Simulation summary

(001) monoclinic C$_3$Cr$_2$Ta$_2$ surface (C2/m), slab thickness = 9.7 Å | DFT-LDA | WF 4.24 eV
wolframite-type iron(II) molybdate | HSE (remark: doubtful: it includes the strain energy of another functional's geometry) | E$_f$ -1.79 eV per atom [lab value: FeMoO4 (phase not stated): formation enthalpy -1075 kJ/mol (298 K)]
ScPtNiGa (P63mc), (10-10) surface, 10.8 Å film | r2SCAN+rVV10 | WF 3.89 eV
D019 Co$_3$Mo (P6$_3$/mmc), point defect Au$_\text{Mo}$, substitution level 1/6 | GGA-PBEsol | substitution energy 2.09 eV
rhombohedral AsB$_5$P$_2$Sb$_2$ (R3m), point defect Bi$_\text{Sb}$ (site 2 of 2), substitution level 1/6 | mBEEF (remark: doubtful: it includes the strain energy of another functional's geometry) | substitution energy 1.34 eV
monoclinic Si$_4$Ta$_3$Zr$_2$ (P2$_1$/c) | GGA-PBEsol | density of states within about 0.4 eV of the Fermi energy 0.349 states/eV per atom | G$_H$ 121.4 GPa | Young's modulus (Voigt–Reuss–Hill average) 300.5 GPa | Poisson's ratio (Voigt–Reuss–Hill average) 0.238 | longitudinal sound velocity v$_l$ (polycrystalline) 6.091 km s⁻¹ | S-wave velocity of the polycrystalline material 3.573 km s⁻¹
Mo3WPt8 (Immm) | GGA-PBEsol | density of states within about 0.4 eV of the Fermi energy 0.791 states/eV per atom | mixing energy relative to MoPt$_2$ and WPt$_2$ in the P6/mmm structure -0.896 meV/atom
monoclinic Fe$_2$K$_2$O$_5$Rb$_4$ (Cm) | DSH | computed largest gap near E$_F$ 3.416 eV | computed energy gap between occupied and unoccupied states 3.416 eV | largest on-site spin moment 3.726 Bohr magnetons
(100) orthorhombic AsCa$_2$CdSb surface (Cmc2$_1$), slab thickness = 4.4 Å | HSE | computed E$_g$^dir 0.845 eV
orthorhombic MoSiTa (Pnma) | GGA-PBEsol | volume per atom 15.1 Å^3/atom
(10-10) hexagonal SnV surface (P6/mmm), slab thickness = 12.5 Å | PET-OMat-S (machine-learned potential) | E$_{surf}$ 1.33 J/m2
monoclinic Cs$_2$KMg$_2$Te$_4$Tl (Cm) | GGA-PBEsol | Debye temperature (elastic) 112.5 K
orthorhombic OPb$_3$Sb$_2$Sr (Imm2) | SevenNet-0 (machine-learned potential) (remark: doubtful: it relaxed to a cell whose proportions differ from the given one's by over 8%) | E$_f$ -0.63 eV per atom
(100) tetragonal AlIn$_2$Sc$_5$ surface (I4/mmm), slab thickness = 8.9 Å | DFT-LDA (remark: doubtful: it includes the strain energy of another functional's geometry) | E$_{surf}$ 1.38 J/m2
(10-10) hexagonal As$_2$La$_2$Pt surface (P6$_3$/mmc), slab thickness = 7.5 Å | GAM (remark: doubtful: it includes the strain energy of another functional's geometry) | E$_{surf}$ 0.89 J/m2
rhombohedral PtSSe (R-3m) | rVV10 (remark: doubtful: the average over energy may be far from the value at the Fermi level itself, and can even change the other way) | density of states within about 0.4 eV of the Fermi energy 0.168 states/eV per atom
LaMnSiN (P4/nmm) | HSEsol | largest on-site spin moment 3.382 Bohr magnetons
orthorhombic Ag$_2$Al$_2$Cu (Imm2), neutral point defect Ag$_\text{Al}$ (next to 2 Ag, 6 Al and 4 Cu), 35 atoms per supercell | r²SCAN | density of states within about 0.4 eV of the Fermi energy 0.277 states/eV per atom
Co3Zn (R-3m), (10-10) surface, 6.5 Å film | PET-OMat-S (machine-learned potential) | E$_{surf}$ 1.89 J/m2
MgInCl3 (Pm-3m), Se substituting for Cl, 1 in 24 | DFT-LDA (remark: doubtful: it includes the strain energy of another functional's geometry) | substitution energy 2.94 eV
(010) monoclinic GeSi$_5$ surface (P2$_1$/m), hydrogen-terminated film, 7.7 Å thick | mBEEF | computed E$_g$^dir 1.660 eV
monoclinic Ge$_3$Si$_2$Sn$_3$ (Pm), point defect Tl$_\text{Sn}$ (next to 2 Ge, 1 Si and 1 Sn), substitution level 1/12 | r²SCAN | density of states within about 0.4 eV of the Fermi energy 0.136 states/eV per atom
tetragonal GaGeMn (P4/nmm), point defect Si$_\text{Ge}$, substitution level 1/8 | GGA-PBEsol | density of states within about 0.4 eV of the Fermi energy 0.567 states/eV per atom | spin polarization P close to the Fermi level -43.05 % | net spin magnetic moment per cell 13.14 Bohr magnetons | largest on-site spin moment 1.834 Bohr magnetons
orthorhombic Nb$_5$Ta$_7$ (Cmmm) | MS-B86bl | density of states within about 0.4 eV of the Fermi energy 1.369 states/eV per atom
orthorhombic SrGe$_2$ (strontium digermanide) (Pnma), neutral point defect V$_\text{Ge}$ (site 3 of 3), 24 atoms per supercell | GGA-PBEsol | mean radial displacement of the defect's first coordination shell (positive outward) -0.231 Å | maximum change in position of a host atom 0.735 Å
tetragonal MoPd$_4$W (P4/mmm) | r²SCAN | a-axis lattice constant 2.745 Å | lattice parameter c 11.94 Å | density 13.03 g/cc | average nearest-neighbor distance ⟨d$_{NN}$⟩ 2.745 Å | closest atom–atom distance 2.745 Å
Zn4S2SeTe (Pm), As substituting for S (site 1 of 2), under -2.4% of biaxial strain in the (001) plane ({10-10} on the underlying hexagonal axes), 1 in 8 | GGA-PBEsol | substitution energy 1.97 eV
(11-20) rhombohedral C$_3$NbTaTi$_2$ surface (R3m), slab thickness = 6.2 Å | r2SCAN+SOC (remark: doubtful: it includes the strain energy of another functional's geometry) | E$_{surf}$ 3.33 J/m2
FeCo6Ga3 (P21/m), (010) surface, 8.0 Å film | r²SCAN | average nearest-neighbor distance ⟨d$_{NN}$⟩ 2.403 Å | slab thickness d between the centres of the outermost atoms 6.464 Å | closest atom–atom distance 2.364 Å
YFePdSi2 (I-4m2), (100) surface, 9.9 Å film | HISS | magnetization M 0.58 μB/atom
orthorhombic As$_9$Cs$_2$Mg$_{12}$Rb (Cmmm) | SevenNet-0 (machine-learned potential) | S-wave velocity of the polycrystalline material 1.871 km s⁻¹ | Debye temperature (elastic) 206.2 K
monoclinic CoGe$_4$Ir$_2$PtSi$_4$ (P2/m) | GGA-PBEsol | volume per atom 15.7 Å^3/atom